Simulation summary

We ran HSE06-D3(BJ)//r2SCAN+rVV10 with a ωB97M-V cluster correction on the etch step (*O)2Si(CH3)2 + HF(g) + H2O(g) → (*O)SiF(CH3)2 + *OH + H2O(g) (HF breaking the Si-O back bond, with H2O as the proton's relay) on amorphous SiO2 with 4.1 Si-CH3 per nm² (at the Si that starts bonded to O at 1.64, O at 1.65, C at 1.84 and C at 1.85 Å, whose 1.65 Å bond breaks, 1.45 nm² cell) (remark: not checked against measurements; a lower adsorbed state, with the proton already passed, may exist; one patch of a glass that a learned potential made; one site of one small amorphous model) and found that its E(slab with both reactants co-adsorbed) − E(slab) − ΣE(isolated molecules) is -1.03 eV.

We ran HSE06-D3(BJ)//r2SCAN+rVV10 on the etch step (*N)3SiF + HF(g) + NH3(g) → (*N)2SiF2 + *NH + NH3(g) (HF breaking the Si-N back bond, with NH3 as the proton's relay) on amorphous Si3N4 with 4.3 NH2 and 4.3 NH per nm² (at the Si that starts bonded to F at 1.61, N at 1.74, N at 1.74 and N at 1.75 Å, whose 1.74 Å bond breaks, 1.16 nm² cell) (remark: not checked against measurements; one patch of a glass that a learned potential made; one site of one small amorphous model; the surface is metastable, as it has a lower form) and found that its E(slab with both reactants co-adsorbed) − E(slab) − ΣE(isolated molecules) is -1.42 eV.

When the etch step (*Si)2Si(OH)2 + H2O(g) + H2O(g) → (*Si)Si(OH)3 + *SiH + H2O(g) (H2O breaking the Si-Si back bond, with a second H2O as the proton's relay; once the site has reacted with 1 H2O) on Si(100)-(2×1):H with one H on each dimer atom (1.18 nm^2 surface supercell) is calculated with rev-vdW-DF2//r2SCAN+rVV10 (remark: not checked against measurements), the initial-state coadsorption energy E_coads for both molecules (negative values indicate binding) is -1.00 eV, the ΔE (separated reactants → separated products) is -0.77 eV, the E(adsorbed products) − E(separated reactants) is -0.98 eV and the desorption energy of the product molecule is 0.22 eV.